DFT results

compound & system & theory & remark & result \\
\hline
SiMe3(NHSiMe3) adsorbed on fluorinated monoclinic ZrO2(-111), with 18.0 F per nm² & coverage 0.75 per nm², intact & rev-vdW-DF2//r2SCAN+rVV10 & not checked against measurements; the surface is metastable, as it has a lower form; a bond of the surface opens & energy of adsorption, negative when adsorption is favorable -0.75 eV \\
C2H6 adsorbed on bare α-Al2O3(0001) & coverage 0.73 per nm², intact & RPBE-D3//r2SCAN+rVV10 & - & energy of adsorption, negative when adsorption is favorable -0.44 eV \\
adsorbed H2Se on amorphous SiO2 at an OH coverage of 4.1 groups per nm² & adsorbed without dissociation, 0.69/nm² & RPBE-D3//r2SCAN+rVV10 & the same calculation in r2SCAN+rVV10 missed its lab check; one small patch, and a learned potential made the glass; the surface is metastable, as it has a lower form & energy of adsorption, negative when adsorption is favorable -0.50 eV \\
HfI4 on fluorinated monoclinic HfO2(-111) with 18.3 F/nm² & adsorbed without dissociation, 0.76/nm² & HSE06-D3//r2SCAN+rVV10 & not checked against measurements; the surface is metastable, as it has a lower form; at best metastable, as a reacted form is lower in r2SCAN+rVV10; a bond of the surface opens & energy of adsorption, negative when adsorption is favorable -1.39 eV \\
CH3Cl adsorbed on Mo(111) & - & RPBE//rev-vdW-DF2 & the same calculation in rev-vdW-DF2 missed its lab check & E_ad (negative = bound) -0.11 eV; formation energy relative to CH4(g), HCl(g) and H2(g) 0.83 eV \\
HCl on Si(100)(2×1) with a single NH2 and a single H on each dimer, the NH2 groups aligned on one side of the row & adsorbed without dissociation, 0.85/nm² & r2SCAN+rVV10 & not checked against measurements; at best metastable, as a reacted form is lower in r2SCAN+rVV10 & energy of adsorption, negative when adsorption is favorable -0.25 eV \\
AlHBr2 adsorbed on the W (110) facet & - & optB88-vdW//rev-vdW-DF2 & the same calculation in rev-vdW-DF2 missed its lab check; some starts fell apart, so it may be short-lived & E_ad (negative = bound) -2.90 eV; formation energy relative to Al(s), HBr(g) and H2(g) -4.78 eV \\
NH3/Ru(0001) with 1.3 EtCp nm⁻² preadsorbed & periodic surface cell of 1.59 square nanometres & optB88-vdW//rev-vdW-DF2 & the same calculation in rev-vdW-DF2 missed its lab check on clean surfaces & E_ad (negative = bound) -0.98 eV \\
SiPh(OMe)3 adsorbed on TiN(111), with a full layer of NH in the places of the next N & adsorbed without dissociation, 0.68/nm² & rev-vdW-DF2 & not checked against measurements; an idealized termination & energy of adsorption, negative when adsorption is favorable -0.77 eV \\
β-Si3N4(0001) surface bearing 6.0 NH2 and 6.0 NH per nm², with adsorbed H2 & adsorbed without dissociation, 0.67/nm² & rev-vdW-DF2//r2SCAN+rVV10 & not checked against measurements & energy of adsorption, negative when adsorption is favorable -0.07 eV \\
acetone adsorbed on bare C54-TiSi2(001) & adsorbed without dissociation, 0.64/nm² & optB88-vdW & not checked against measurements; the thin slab distorts; the surface is metastable, as it has a lower form & energy of adsorption, negative when adsorption is favorable -2.09 eV \\
ZrCl4 on unpassivated AlN(10-10) & adsorbed without dissociation, 1.08/nm² & RPBE-D3//r2SCAN+rVV10 & not checked against measurements & energy of adsorption, negative when adsorption is favorable -4.86 eV \\